{"compound": "intermetallic Zr2TiPd9", "space_group": "P4/mmm", "method": "r2SCAN", "mean Zr Bader volume [Å3]": 12.4, "mean Ti Bader volume [Å3]": 9.9, "mean Pd Bader volume [Å3]": 16.9}
{"compound": "Zr3Zn11", "space_group": "Immm", "method": "r2SCAN", "mean Zr Bader volume [Å3]": 15.7, "mean Zn Bader volume [Å3]": 15.8}
{"compound": "Tl2NiCl8", "space_group": "C2/m", "method": "r2SCAN+U+rVV10", "mean Tl Bader volume [Å3]": 17.9, "mean Ni Bader volume [Å3]": 10.1, "mean Cl Bader volume [Å3]": 29.2}
{"compound": "La2Cu2Si", "space_group": "C2/m", "method": "r2SCAN", "mean La Bader volume [Å3]": 24.7, "mean Cu Bader volume [Å3]": 21.4, "mean Si Bader volume [Å3]": 23.7}
{"compound": "Y4Ru3Ag", "space_group": "P4/mmm", "method": "r2SCAN", "mean Y Bader volume [Å3]": 14.9, "mean Ru Bader volume [Å3]": 26.5, "mean Ag Bader volume [Å3]": 24.3}
{"compound": "intermetallic ScNiPdIn", "space_group": "F-43m", "method": "r2SCAN", "mean Sc Bader volume [Å3]": 10.4, "mean Ni Bader volume [Å3]": 16.5, "mean Pd Bader volume [Å3]": 20.4, "mean In Bader volume [Å3]": 18.0}
{"compound": "NiRhP", "space_group": "P4/nmm", "method": "r2SCAN", "mean Ni Bader volume [Å3]": 9.3, "mean Rh Bader volume [Å3]": 14.1, "mean P Bader volume [Å3]": 12.1}
{"compound": "intermetallic Sc4Ni2RuIn", "space_group": "R-3m", "method": "r2SCAN", "mean Sc Bader volume [Å3]": 11.2, "mean Ni Bader volume [Å3]": 21.1, "mean Ru Bader volume [Å3]": 26.0, "mean In Bader volume [Å3]": 27.9}